Calculated properties

1. Ag₂Cr₂GeS₆ (C2/m, monoclinic): r²SCAN effective mass mn* for electrons 12° away from the a axis 1.3 m₀, electron mass parallel to the b-axis 2.6 m₀, electron effective mass at 12° from the normal to the ab plane 4.6 m₀
2. Ca4MnO5 (I4/m): r²SCAN+U electron mass m* in the basal (ab) plane 0.73 m₀, electron effective mass along c 0.78 m₀
3. Na₂MnF₅ (P2₁/c, monoclinic): r²SCAN+U electron mass parallel to the b-axis 17 m₀
4. K₃Ho₂TmSe₆ (C2/m, monoclinic): r²SCAN+rVV10 effective mass of electrons along the crystallographic a axis 0.45 m₀, electron mass parallel to the b-axis 0.45 m₀, effective electron mass along c* 0.71 m₀
5. Sr₂CaTi₃O₉ (Fmm2, orthorhombic): r²SCAN effective mass of electrons along the crystallographic a axis 0.56 m₀, electron effective mass along c 0.65 m₀, electron mass parallel to the b-axis 3.4 m₀
6. Ba₂ZnSbAs (P2₁/m, monoclinic): r²SCAN+rVV10 electron mass parallel to the b-axis 0.26 m₀, effective electron mass at 15° to the a* axis 0.59 m₀, electron m* at 15° relative to the c axis 0.75 m₀
7. Ba(O₂)₃ (C2/c, monoclinic): r²SCAN electron mass parallel to the b-axis 2.2 m₀, effective mass of electrons along the crystallographic a axis 6.1 m₀
8. Ca₂N₂Se (P-1, triclinic): r²SCAN effective electron mass at 10° to the a* axis 0.56 m₀, electron m* at 9° relative to the c axis 1.2 m₀, effective mass of electrons at an angle of 9° to the crystallographic b axis 1.9 m₀
9. SrU(BO₃)₂ (R-3, rhombohedral): r²SCAN+U electron mass m* in the basal (ab) plane 7.1 m₀, electron effective mass along c 38 m₀
10. C6H8CuIN2 (P21/c): r²SCAN+rVV10 electron mass parallel to the b-axis 2.2 m₀, effective mass mn* for electrons 5° away from the a axis 3.2 m₀, electron effective mass at 5° from the normal to the ab plane 5.2 m₀
11. SrPu₄O₁₂ (C2/m, monoclinic): r²SCAN electron mass parallel to the b-axis 2.2 m₀, effective electron mass along c* 25 m₀
12. C6H8CdN10S2 (P21/c): r²SCAN+rVV10 electron mass parallel to the b-axis 2.0 m₀, electron effective mass at 8° from the normal to the ab plane 4.5 m₀, effective mass mn* for electrons 8° away from the a axis 14 m₀
13. Rb₃TlU₂Te₆ (C2/m, monoclinic): r²SCAN+rVV10 electron mass parallel to the b-axis 26 m₀, effective electron mass at 18° to the a* axis 37 m₀
14. Al₄As₂O₉ (Pbam, orthorhombic): r²SCAN effective mass of electrons along the crystallographic a axis 0.60 m₀, electron effective mass along c 0.69 m₀, electron mass parallel to the b-axis 1.7 m₀
15. ZnAl₂Te₄ (P-42m, tetragonal): r²SCAN+rVV10 electron mass m* in the basal (ab) plane 0.60 m₀, electron effective mass along c 0.31 m₀
16. Sr₂CoTeO₆ (P-1, triclinic): r²SCAN+U effective mass of electrons at an angle of 18° to the crystallographic b axis 0.38 m₀, electron effective mass at 5° from the normal to the ab plane 0.44 m₀, me* at 13° from [1−10] 0.45 m₀
17. FeOsO₄ (I4₁md, tetragonal): r²SCAN+U electron mass m* in the basal (ab) plane 8.6 m₀, electron effective mass along c 0.75 m₀
18. C₁₄H₁₁N₃S₂ (P-1, triclinic): r²SCAN+rVV10 electron effective mass at 9° from the normal to the ab plane 2.0 m₀, effective mass of electrons at an angle of 11° to the crystallographic b axis 8.1 m₀, effective electron mass at 9° to the a* axis 23 m₀
19. C13H13BrN2O2 (P21): r²SCAN+rVV10 electron mass parallel to the b-axis 1.1 m₀, effective mass of electrons along the crystallographic a axis 45 m₀
20. PbSe (P6₃/mmc, hexagonal): r²SCAN+rVV10 electron mass m* in the basal (ab) plane 1.4 m₀, electron effective mass along c 0.10 m₀ [expt.: PbSe (NaCl type, Fm-3m): electron mass = 0.3 m_e (300 K, density-of-states), electron mass = 0.048 m_e (density-of-states, single valley)]
21. NaBeB₃O₆ (Pna2₁, orthorhombic): r²SCAN electron effective mass along c 0.54 m₀, effective mass of electrons along the crystallographic a axis 0.58 m₀, electron mass parallel to the b-axis 0.73 m₀
22. Rb2PuTa3O12 (R-3m): r²SCAN electron mass m* in the basal (ab) plane 2.5 m₀, electron effective mass along c 1.4 m₀
23. TmP₅ (P2₁/m, monoclinic): r²SCAN effective electron mass at 6° to the a* axis 0.34 m₀, electron m* at 6° relative to the c axis 0.44 m₀, electron mass parallel to the b-axis 0.92 m₀
24. KNa2BS3 (Pmmn): r²SCAN+rVV10 effective mass of electrons along the crystallographic a axis 0.75 m₀, electron effective mass along c 2.5 m₀, electron mass parallel to the b-axis 4.4 m₀
25. Ca6SbAs3 (Cmc21): r²SCAN+rVV10 effective mass of electrons along the crystallographic a axis 0.22 m₀, electron mass parallel to the b-axis 0.50 m₀, electron effective mass along c 0.66 m₀
26. GdI₂ (P6₃/mmc, hexagonal): r²SCAN+rVV10 electron mass m* in the basal (ab) plane 29 m₀
27. Ga₂S₃ (P6₁22, hexagonal): r²SCAN electron mass m* in the basal (ab) plane 0.29 m₀, electron effective mass along c 0.32 m₀
28. LuCu₂O₄ (C2/c, monoclinic): r²SCAN electron m* at 17° relative to the c axis 0.69 m₀, electron mass parallel to the b-axis 1.1 m₀, effective electron mass at 17° to the a* axis 7.2 m₀
29. SrY₂GeN₄ (Cmcm, orthorhombic): r²SCAN effective mass of electrons along the crystallographic a axis 0.23 m₀, electron mass parallel to the b-axis 0.59 m₀, electron effective mass along c 1.1 m₀
30. LiVF₄ (P2/c, monoclinic): r²SCAN+U electron mass parallel to the b-axis 7.7 m₀, electron effective mass at 2° from the normal to the ab plane 9.6 m₀
31. Na₃Ac₂PuSe₆ (C2/m, monoclinic): r²SCAN+rVV10 electron mass parallel to the b-axis 10 m₀, effective mass mn* for electrons 5° away from the a axis 33 m₀, electron effective mass at 5° from the normal to the ab plane 45 m₀
32. C₂₂H₁₆CoN₁₄S₂ (P-1, triclinic): r²SCAN+rVV10 effective mass of electrons along the crystallographic a axis 10 m₀, me* at 12° from [1−1−1] 41 m₀